r2SCAN meta-GGA predicts that the Y-Pt-In compound YPtIn$_{2}$ (space group #63) has a density of states at the Fermi energy of 0.36 per eV per atom.
r2SCAN meta-GGA gives TbPt2In (space group P63/mmc) an In-site V$_{zz}$ of 15.8 ×10²¹ V/m², an indium electric field gradient (EFG) asymmetry parameter of 0.00, an absolute value of the nuclear quadrupole coupling constant of indium of 296 MHz and a highest ν$_{NQR}$(In) of 49.3 MHz.
r2SCAN meta-GGA predicts that ScNiRh4Ga2 (space group P4/mmm) has a density of states at the Fermi energy of 0.26 per eV per atom.
r2SCAN meta-GGA gives the Mg-Ti-Rh-Sn compound Mg$_{2}$TiRh$_{4}$Sn (space group #123) a N_3d(E$_{F}$) of Ti in states/(eV·Ti atom) of 0.49, a N_4d(E$_{F}$) of Rh in states/(eV·Rh atom) of 0.28, a N_5s(E$_{F}$) of Sn in states/(eV·Sn atom) of 0.017 and a N_5p(E$_{F}$) of Sn in states/(eV·Sn atom) of 0.22.